Calculated properties

Within HSE06, Al on Zr's site next to C on O's site in monoclinic ZrO2 (P21/c) (in its lowest form at each charge) (remark: not checked against measurements) is found to have a change in defect formation energy at -1.5% volumetric strain under hydrostatic deformation, charge state +1, Fermi level at the VBM of -11 meV, a change in defect formation energy at +1.5% volumetric strain under hydrostatic deformation, charge state +1, Fermi level at the VBM of 3 meV, a change in defect formation energy at -2% biaxial strain in the (001) plane for charge state +1, with the Fermi level at the VBM of 112 meV, a change in defect formation energy at +2% biaxial strain in the (001) plane for charge state +1, with the Fermi level at the VBM of -222 meV, a ΔE<sub>f</sub> (q = +1, E<sub>F</sub> = E<sub>VBM</sub>) at -1% strain under uniaxial stress along [100] of 79 meV and a ΔE<sub>f</sub> (q = +1, E<sub>F</sub> = E<sub>VBM</sub>) at +1% strain under uniaxial stress along [100] of -82 meV.
Within HSE06, Sn on C's site next to interstitial H in C (Fd-3m) (in its lowest form at each charge) (remark: the pair may not be bound) is found to have a change in defect formation energy at -1.5% volumetric strain under hydrostatic deformation, charge state -1, Fermi level at the VBM of 959 meV, a change in defect formation energy at +1.5% volumetric strain under hydrostatic deformation, charge state -1, Fermi level at the VBM of -938 meV, a ΔE<sub>f</sub> at -2% biaxial strain in the (001) plane, lowest-energy defect orientation, q = -1, E<sub>F</sub> = E<sub>VBM</sub> of 1636 meV, a ΔE<sub>f</sub> at +2% biaxial strain in the (001) plane, lowest-energy defect orientation, q = -1, E<sub>F</sub> = E<sub>VBM</sub> of -2665 meV, a formation enthalpy change of the defect in charge state -1 with uniaxial loading along [110] to -1% strain, preferred orientation, Fermi energy at the valence-band edge of 360 meV and a formation enthalpy change of the defect in charge state -1 with uniaxial loading along [110] to +1% strain, preferred orientation, Fermi energy at the valence-band edge of -810 meV.
Within HSE06, a carbon dopant on an oxygen site neighboring a hafnium dopant on a gallium site in beta-gallia (No. 12) (most stable configuration of each charge state) (remark: not checked against measurements) is found to have a change in defect formation energy at -1.5% volumetric strain under hydrostatic deformation, charge state -1, Fermi level at the VBM of 301 meV, a change in defect formation energy at +1.5% volumetric strain under hydrostatic deformation, charge state -1, Fermi level at the VBM of -296 meV, a change in defect formation energy at -2% biaxial strain in the (001) plane for charge state -1, with the Fermi level at the VBM of 605 meV, a change in defect formation energy at +2% biaxial strain in the (001) plane for charge state -1, with the Fermi level at the VBM of -679 meV, a ΔE<sub>f</sub> (q = -1, E<sub>F</sub> = E<sub>VBM</sub>) at -1% strain under uniaxial stress along [100] of 76 meV and a ΔE<sub>f</sub> (q = -1, E<sub>F</sub> = E<sub>VBM</sub>) at +1% strain under uniaxial stress along [100] of -74 meV.
A substitutional carbon impurity neighboring a substitutional tellurium impurity in silicon-I (most stable configuration of each charge state) was studied in HSE06, where its change in defect formation energy at -1.5% volumetric strain under hydrostatic deformation, charge state 0 equals -73 meV, its change in defect formation energy at +1.5% volumetric strain under hydrostatic deformation, charge state 0 equals 66 meV, its E<sub>f</sub>(ε) − E<sub>f</sub>(0) for charge state q = 0, biaxial strain ε = -2% in the (001) plane, most favorable orientation equals -155 meV, its E<sub>f</sub>(ε) − E<sub>f</sub>(0) for charge state q = 0, biaxial strain ε = +2% in the (001) plane, most favorable orientation equals 82 meV, its strain-induced shift in formation energy for the lowest-energy defect orientation, uniaxial stress along [110], -1% strain, q = 0 equals -99 meV and its strain-induced shift in formation energy for the lowest-energy defect orientation, uniaxial stress along [110], +1% strain, q = 0 equals -48 meV.
Ti on B's site in cubic BAs (F-43m) (in its lowest form at each charge) was studied in HSE06 (remark: not checked against measurements), where its change in defect formation energy at -1.5% volumetric strain under hydrostatic deformation, charge state +1, Fermi level at the VBM equals 194 meV, its change in defect formation energy at +1.5% volumetric strain under hydrostatic deformation, charge state +1, Fermi level at the VBM equals -192 meV, its ΔE<sub>f</sub> at -2% biaxial strain in the (001) plane, lowest-energy defect orientation, q = +1, E<sub>F</sub> = E<sub>VBM</sub> equals 472 meV, its ΔE<sub>f</sub> at +2% biaxial strain in the (001) plane, lowest-energy defect orientation, q = +1, E<sub>F</sub> = E<sub>VBM</sub> equals -222 meV, its formation enthalpy change of the defect in charge state +1 with uniaxial loading along [110] to -1% strain, preferred orientation, Fermi energy at the valence-band edge equals 87 meV and its formation enthalpy change of the defect in charge state +1 with uniaxial loading along [110] to +1% strain, preferred orientation, Fermi energy at the valence-band edge equals -124 meV.
A niobium dopant on a hafnium site neighboring interstitial oxygen in monoclinic hafnium dioxide (No. 14) (most stable configuration of each charge state) was studied in HSE06 (remark: the supercell may bias an open shell's anisotropy; not checked against measurements), where its change in defect formation energy at -1.5% volumetric strain under hydrostatic deformation, charge state -2, Fermi level at the VBM equals 42 meV, its change in defect formation energy at +1.5% volumetric strain under hydrostatic deformation, charge state -2, Fermi level at the VBM equals 3 meV, its change in defect formation energy at -2% biaxial strain in the (001) plane for charge state -2, with the Fermi level at the VBM equals 19 meV, its change in defect formation energy at +2% biaxial strain in the (001) plane for charge state -2, with the Fermi level at the VBM equals 76 meV, its ΔE<sub>f</sub> (q = -2, E<sub>F</sub> = E<sub>VBM</sub>) at -1% strain under uniaxial stress along [100] equals -3 meV and its ΔE<sub>f</sub> (q = -2, E<sub>F</sub> = E<sub>VBM</sub>) at +1% strain under uniaxial stress along [100] equals 15 meV.
Ge on La's site next to interstitial O in hexagonal La2O3 (P-3m1) (in its lowest form at each charge) was studied in HSE06 (remark: the pair may not be bound; not checked against measurements), where its change in defect formation energy at -1.5% volumetric strain under hydrostatic deformation, charge state +1, Fermi level at the VBM equals 7 meV, its change in defect formation energy at +1.5% volumetric strain under hydrostatic deformation, charge state +1, Fermi level at the VBM equals -17 meV, its change in defect formation energy at -2% biaxial strain in the (001) plane for charge state +1, with the Fermi level at the VBM equals -397 meV, its change in defect formation energy at +2% biaxial strain in the (001) plane for charge state +1, with the Fermi level at the VBM equals 358 meV, its formation enthalpy change of the defect in charge state +1 with uniaxial loading along [100] to -1% strain, preferred orientation, Fermi energy at the valence-band edge equals -40 meV and its formation enthalpy change of the defect in charge state +1 with uniaxial loading along [100] to +1% strain, preferred orientation, Fermi energy at the valence-band edge equals -37 meV.
Re on Sn's site in rutile SnO2 (P42/mnm) (in its lowest form at each charge) was studied in HSE06 (remark: the supercell may bias an open shell's anisotropy; not checked against measurements), where its change in defect formation energy at -1.5% volumetric strain under hydrostatic deformation, charge state +1, Fermi level at the VBM equals -82 meV, its change in defect formation energy at +1.5% volumetric strain under hydrostatic deformation, charge state +1, Fermi level at the VBM equals 79 meV, its change in defect formation energy at -2% biaxial strain in the (001) plane for charge state +1, with the Fermi level at the VBM equals -172 meV, its change in defect formation energy at +2% biaxial strain in the (001) plane for charge state +1, with the Fermi level at the VBM equals 141 meV, its ΔE<sub>f</sub> (q = +1, E<sub>F</sub> = E<sub>VBM</sub>) at -1% strain under uniaxial stress along [100] equals -19 meV and its ΔE<sub>f</sub> (q = +1, E<sub>F</sub> = E<sub>VBM</sub>) at +1% strain under uniaxial stress along [100] equals 14 meV.
Within HSE06, an oxygen dopant on a nitrogen site neighboring a sulfur dopant on a nitrogen site in c-boron nitride (most stable configuration of each charge state) (remark: not checked against measurements) is found to have a change in defect formation energy at -1.5% volumetric strain under hydrostatic deformation, charge state 0 of 490 meV, a change in defect formation energy at +1.5% volumetric strain under hydrostatic deformation, charge state 0 of -483 meV, an E<sub>f</sub>(ε) − E<sub>f</sub>(0) for charge state q = 0, biaxial strain ε = -2% in the (001) plane, most favorable orientation of 594 meV, an E<sub>f</sub>(ε) − E<sub>f</sub>(0) for charge state q = 0, biaxial strain ε = +2% in the (001) plane, most favorable orientation of -1199 meV, a strain-induced shift in formation energy for the lowest-energy defect orientation, uniaxial stress along [110], -1% strain, q = 0 of 134 meV and a strain-induced shift in formation energy for the lowest-energy defect orientation, uniaxial stress along [110], +1% strain, q = 0 of -454 meV.
A silicon dopant on an aluminum site neighboring a lanthanum-site vacancy in rhombohedral lanthanum aluminum oxide (most stable configuration of each charge state) was studied in HSE06 (remark: rough, as the host's stress is far from linear; not checked against measurements), where its change in defect formation energy at -1.5% volumetric strain under hydrostatic deformation, charge state -2, Fermi level at the VBM equals -132 meV, its change in defect formation energy at +1.5% volumetric strain under hydrostatic deformation, charge state -2, Fermi level at the VBM equals 123 meV, its change in defect formation energy at +2% biaxial strain in the (001) plane for charge state -2, with the Fermi level at the VBM equals 189 meV, its formation enthalpy change of the defect in charge state -2 with uniaxial loading along [100] to -1% strain, preferred orientation, Fermi energy at the valence-band edge equals -202 meV and its formation enthalpy change of the defect in charge state -2 with uniaxial loading along [100] to +1% strain, preferred orientation, Fermi energy at the valence-band edge equals -22 meV.
An iron dopant on a gallium site neighboring a zinc dopant on a gallium site in alpha-gallium(III) nitride (most stable configuration of each charge state) was studied in HSE06 (remark: not checked against measurements), where its change in defect formation energy at -1.5% volumetric strain under hydrostatic deformation, charge state 0 equals 34 meV, its change in defect formation energy at +1.5% volumetric strain under hydrostatic deformation, charge state 0 equals -36 meV, its strain-induced shift in formation energy under -2% in-plane biaxial strain on (001), charge state q = 0 equals -14 meV, its strain-induced shift in formation energy under +2% in-plane biaxial strain on (001), charge state q = 0 equals -47 meV, its strain-induced shift in formation energy for the lowest-energy defect orientation, uniaxial stress along [100], -1% strain, q = 0 equals -39 meV and its strain-induced shift in formation energy for the lowest-energy defect orientation, uniaxial stress along [100], +1% strain, q = 0 equals -27 meV.
Within HSE06, a gallium dopant on an aluminum site neighboring an oxygen-site vacancy in alpha-aluminium oxide (most stable configuration of each charge state) (remark: not checked against measurements) is found to have a change in defect formation energy at -1.5% volumetric strain under hydrostatic deformation, charge state +2, Fermi level at the VBM of 154 meV, a change in defect formation energy at +1.5% volumetric strain under hydrostatic deformation, charge state +2, Fermi level at the VBM of -156 meV, a change in defect formation energy at -2% biaxial strain in the (001) plane for charge state +2, with the Fermi level at the VBM of 434 meV, a change in defect formation energy at +2% biaxial strain in the (001) plane for charge state +2, with the Fermi level at the VBM of -63 meV, a formation enthalpy change of the defect in charge state +2 with uniaxial loading along [100] to -1% strain, preferred orientation, Fermi energy at the valence-band edge of 74 meV and a formation enthalpy change of the defect in charge state +2 with uniaxial loading along [100] to +1% strain, preferred orientation, Fermi energy at the valence-band edge of -18 meV.
A gallium dopant on a silicon site neighboring a sulfur dopant on an oxygen site in α-quartz silicon dioxide (No. 154) (most stable configuration of each charge state) was studied in HSE06 (remark: the supercell may bias an open shell's anisotropy; not checked against measurements), where its change in defect formation energy at -1.5% volumetric strain under hydrostatic deformation, charge state 0 equals 71 meV, its change in defect formation energy at +1.5% volumetric strain under hydrostatic deformation, charge state 0 equals -66 meV, its strain-induced shift in formation energy under -2% in-plane biaxial strain on (001), charge state q = 0 equals 196 meV, its strain-induced shift in formation energy under +2% in-plane biaxial strain on (001), charge state q = 0 equals -168 meV, its strain-induced shift in formation energy for the lowest-energy defect orientation, uniaxial stress along [100], -1% strain, q = 0 equals 11 meV and its strain-induced shift in formation energy for the lowest-energy defect orientation, uniaxial stress along [100], +1% strain, q = 0 equals -78 meV.
Within HSE06, a substitutional aluminum impurity neighboring an interstitial lithium atom in diamond-cubic germanium (most stable configuration of each charge state) is found to have a change in defect formation energy at -1.5% volumetric strain under hydrostatic deformation, charge state 0 of 61 meV, a change in defect formation energy at +1.5% volumetric strain under hydrostatic deformation, charge state 0 of -59 meV, an E<sub>f</sub>(ε) − E<sub>f</sub>(0) for charge state q = 0, biaxial strain ε = -2% in the (001) plane, most favorable orientation of 107 meV, an E<sub>f</sub>(ε) − E<sub>f</sub>(0) for charge state q = 0, biaxial strain ε = +2% in the (001) plane, most favorable orientation of -102 meV, a strain-induced shift in formation energy for the lowest-energy defect orientation, uniaxial stress along [110], -1% strain, q = 0 of 21 meV and a strain-induced shift in formation energy for the lowest-energy defect orientation, uniaxial stress along [110], +1% strain, q = 0 of -30 meV.
Within HSE06, an osmium dopant on a gallium site in zinc-blende gallium(III) arsenide (No. 216) (most stable configuration of each charge state) (remark: the spin is unsure) is found to have a change in defect formation energy at -1.5% volumetric strain under hydrostatic deformation, charge state -1, Fermi level at the VBM of -10 meV, a ΔE<sub>f</sub> at -2% biaxial strain in the (001) plane, lowest-energy defect orientation, q = -1, E<sub>F</sub> = E<sub>VBM</sub> of -148 meV, a formation enthalpy change of the defect in charge state -1 with uniaxial loading along [110] to -1% strain, preferred orientation, Fermi energy at the valence-band edge of -94 meV and a formation enthalpy change of the defect in charge state -1 with uniaxial loading along [110] to +1% strain, preferred orientation, Fermi energy at the valence-band edge of -52 meV.
A carbon dopant on an oxygen site neighboring a gallium dopant on a hafnium site in ordered Hf<sub>0.5</sub>Zr<sub>0.5</sub>O<sub>2</sub> (No. 7) (ordered phase of the alloy, minimum-energy defect configuration at each q) was studied in HSE06 (remark: not checked against measurements), where its change in defect formation energy at -1.5% volumetric strain under hydrostatic deformation, charge state +1, Fermi level at the VBM equals 67 meV, its change in defect formation energy at +1.5% volumetric strain under hydrostatic deformation, charge state +1, Fermi level at the VBM equals -84 meV, its change in defect formation energy at -2% biaxial strain in the (001) plane for charge state +1, with the Fermi level at the VBM equals -105 meV, its change in defect formation energy at +2% biaxial strain in the (001) plane for charge state +1, with the Fermi level at the VBM equals -8 meV, its ΔE<sub>f</sub> (q = +1, E<sub>F</sub> = E<sub>VBM</sub>) at -1% strain under uniaxial stress along [100] equals 22 meV and its ΔE<sub>f</sub> (q = +1, E<sub>F</sub> = E<sub>VBM</sub>) at +1% strain under uniaxial stress along [100] equals -36 meV.
A gallium dopant on a silicon site neighboring a scandium dopant on a silicon site in 4H-silicon carbide (most stable configuration of each charge state) was studied in HSE06 (remark: the spin is unsure; not checked against measurements), where its change in defect formation energy at -1.5% volumetric strain under hydrostatic deformation, charge state 0 equals 285 meV, its change in defect formation energy at +1.5% volumetric strain under hydrostatic deformation, charge state 0 equals -280 meV, its strain-induced shift in formation energy under -2% in-plane biaxial strain on (001), charge state q = 0 equals 803 meV, its strain-induced shift in formation energy under +2% in-plane biaxial strain on (001), charge state q = 0 equals -838 meV, its strain-induced shift in formation energy for the lowest-energy defect orientation, uniaxial stress along [100], -1% strain, q = 0 equals 150 meV and its strain-induced shift in formation energy for the lowest-energy defect orientation, uniaxial stress along [100], +1% strain, q = 0 equals -173 meV.
A cadmium dopant on an indium site neighboring a phosphorus-on-indium antisite defect in zinc-blende indium(III) phosphide (most stable configuration of each charge state) was studied in HSE06, where its change in defect formation energy at -1.5% volumetric strain under hydrostatic deformation, charge state 0 equals -80 meV, its change in defect formation energy at +1.5% volumetric strain under hydrostatic deformation, charge state 0 equals 72 meV, its E<sub>f</sub>(ε) − E<sub>f</sub>(0) for charge state q = 0, biaxial strain ε = -2% in the (001) plane, most favorable orientation equals -136 meV, its E<sub>f</sub>(ε) − E<sub>f</sub>(0) for charge state q = 0, biaxial strain ε = +2% in the (001) plane, most favorable orientation equals 53 meV, its strain-induced shift in formation energy for the lowest-energy defect orientation, uniaxial stress along [110], -1% strain, q = 0 equals -57 meV and its strain-induced shift in formation energy for the lowest-energy defect orientation, uniaxial stress along [110], +1% strain, q = 0 equals -13 meV.
A beryllium dopant on an aluminum site neighboring a germanium dopant on an aluminum site in wurtzite aluminum nitride (most stable configuration of each charge state) was studied in HSE06 (remark: the pair may not be bound; not checked against measurements), where its change in defect formation energy at -1.5% volumetric strain under hydrostatic deformation, charge state -2, Fermi level at the VBM equals 102 meV, its change in defect formation energy at +1.5% volumetric strain under hydrostatic deformation, charge state -2, Fermi level at the VBM equals -110 meV, its change in defect formation energy at -2% biaxial strain in the (001) plane for charge state -2, with the Fermi level at the VBM equals 249 meV, its change in defect formation energy at +2% biaxial strain in the (001) plane for charge state -2, with the Fermi level at the VBM equals -369 meV, its formation enthalpy change of the defect in charge state -2 with uniaxial loading along [100] to -1% strain, preferred orientation, Fermi energy at the valence-band edge equals 57 meV and its formation enthalpy change of the defect in charge state -2 with uniaxial loading along [100] to +1% strain, preferred orientation, Fermi energy at the valence-band edge equals -67 meV.
Within HSE06, a phosphorus dopant on a tellurium site neighboring an interstitial hydrogen atom in cubic zinc telluride (most stable configuration of each charge state) (remark: the pair may not be bound; not checked against measurements) is found to have a change in defect formation energy at -1.5% volumetric strain under hydrostatic deformation, charge state -2, Fermi level at the VBM of -63 meV, a change in defect formation energy at +1.5% volumetric strain under hydrostatic deformation, charge state -2, Fermi level at the VBM of 53 meV, a ΔE<sub>f</sub> at -2% biaxial strain in the (001) plane, lowest-energy defect orientation, q = -2, E<sub>F</sub> = E<sub>VBM</sub> of -219 meV, a ΔE<sub>f</sub> at +2% biaxial strain in the (001) plane, lowest-energy defect orientation, q = -2, E<sub>F</sub> = E<sub>VBM</sub> of -159 meV, a formation enthalpy change of the defect in charge state -2 with uniaxial loading along [110] to -1% strain, preferred orientation, Fermi energy at the valence-band edge of -128 meV and a formation enthalpy change of the defect in charge state -2 with uniaxial loading along [110] to +1% strain, preferred orientation, Fermi energy at the valence-band edge of -46 meV.
Within HSE06, Si on Y's site next to interstitial O in cubic Y2O3 (Ia-3) (in its lowest form at each charge) (remark: not checked against measurements) is found to have a change in defect formation energy at -1.5% volumetric strain under hydrostatic deformation, charge state -1, Fermi level at the VBM of 53 meV, a change in defect formation energy at +1.5% volumetric strain under hydrostatic deformation, charge state -1, Fermi level at the VBM of -60 meV, a ΔE<sub>f</sub> at -2% biaxial strain in the (001) plane, lowest-energy defect orientation, q = -1, E<sub>F</sub> = E<sub>VBM</sub> of -15 meV, a ΔE<sub>f</sub> at +2% biaxial strain in the (001) plane, lowest-energy defect orientation, q = -1, E<sub>F</sub> = E<sub>VBM</sub> of -195 meV, a formation enthalpy change of the defect in charge state -1 with uniaxial loading along [110] to -1% strain, preferred orientation, Fermi energy at the valence-band edge of -85 meV and a formation enthalpy change of the defect in charge state -1 with uniaxial loading along [110] to +1% strain, preferred orientation, Fermi energy at the valence-band edge of -110 meV.
Within HSE06, a gallium-on-phosphorus antisite defect in zinc-blende gallium(III) phosphide (most stable configuration of each charge state) (remark: not checked against measurements) is found to have a change in defect formation energy at -1.5% volumetric strain under hydrostatic deformation, charge state -2, Fermi level at the VBM of 78 meV, a change in defect formation energy at +1.5% volumetric strain under hydrostatic deformation, charge state -2, Fermi level at the VBM of -80 meV, a ΔE<sub>f</sub> at -2% biaxial strain in the (001) plane, lowest-energy defect orientation, q = -2, E<sub>F</sub> = E<sub>VBM</sub> of -52 meV, a ΔE<sub>f</sub> at +2% biaxial strain in the (001) plane, lowest-energy defect orientation, q = -2, E<sub>F</sub> = E<sub>VBM</sub> of -405 meV, a formation enthalpy change of the defect in charge state -2 with uniaxial loading along [110] to -1% strain, preferred orientation, Fermi energy at the valence-band edge of -92 meV and a formation enthalpy change of the defect in charge state -2 with uniaxial loading along [110] to +1% strain, preferred orientation, Fermi energy at the valence-band edge of -98 meV.
A lithium dopant on a zinc site neighboring a nitrogen dopant on an oxygen site in wurtzite zinc(II) oxide (No. 186) (most stable configuration of each charge state) was studied in HSE06 (remark: not checked against measurements), where its change in defect formation energy at -1.5% volumetric strain under hydrostatic deformation, charge state -1, Fermi level at the VBM equals -13 meV, its change in defect formation energy at +1.5% volumetric strain under hydrostatic deformation, charge state -1, Fermi level at the VBM equals 3 meV, its change in defect formation energy at -2% biaxial strain in the (001) plane for charge state -1, with the Fermi level at the VBM equals 12 meV, its change in defect formation energy at +2% biaxial strain in the (001) plane for charge state -1, with the Fermi level at the VBM equals -20 meV, its ΔE<sub>f</sub> (q = -1, E<sub>F</sub> = E<sub>VBM</sub>) at -1% strain under uniaxial stress along [100] equals -15 meV and its ΔE<sub>f</sub> (q = -1, E<sub>F</sub> = E<sub>VBM</sub>) at +1% strain under uniaxial stress along [100] equals -19 meV.
An aluminum dopant on a silicon site neighboring an aluminum dopant on a silicon site in disilicon dinitride oxide (No. 36) (most stable configuration of each charge state) was studied in HSE06 (remark: the supercell may bias an open shell's anisotropy; not checked against measurements), where its change in defect formation energy at -1.5% volumetric strain under hydrostatic deformation, charge state 0 equals 166 meV, its change in defect formation energy at +1.5% volumetric strain under hydrostatic deformation, charge state 0 equals -184 meV, its strain-induced shift in formation energy under -2% in-plane biaxial strain on (001), charge state q = 0 equals 277 meV, its strain-induced shift in formation energy under +2% in-plane biaxial strain on (001), charge state q = 0 equals -429 meV, its change in defect formation energy at -1% strain under uniaxial stress along [100], charge state 0 equals 90 meV and its change in defect formation energy at +1% strain under uniaxial stress along [100], charge state 0 equals -106 meV.
A sodium dopant on a calcium site neighboring an yttrium dopant on a calcium site in α-calcium fluoride (most stable configuration of each charge state) was studied in HSE06 (remark: the supercell may bias an open shell's anisotropy; not checked against measurements), where its change in defect formation energy at -1.5% volumetric strain under hydrostatic deformation, charge state +1, Fermi level at the VBM equals 16 meV, its change in defect formation energy at +1.5% volumetric strain under hydrostatic deformation, charge state +1, Fermi level at the VBM equals -20 meV, its ΔE<sub>f</sub> at -2% biaxial strain in the (001) plane, lowest-energy defect orientation, q = +1, E<sub>F</sub> = E<sub>VBM</sub> equals 29 meV, its ΔE<sub>f</sub> at +2% biaxial strain in the (001) plane, lowest-energy defect orientation, q = +1, E<sub>F</sub> = E<sub>VBM</sub> equals -30 meV, its formation enthalpy change of the defect in charge state +1 with uniaxial loading along [110] to -1% strain, preferred orientation, Fermi energy at the valence-band edge equals 3 meV and its formation enthalpy change of the defect in charge state +1 with uniaxial loading along [110] to +1% strain, preferred orientation, Fermi energy at the valence-band edge equals -6 meV.